Computed values

Within r2SCAN, TiMo3Al12 in Cm is found to have a lattice constant a of 16.54 Å, a lattice constant b of 3.585 Å and a lattice constant c of 8.401 Å.
Within AM05, MgCdHf2Pt3 in Pm is found to have a density of states within about 0.4 eV of the Fermi level of 0.450 states/eV per atom.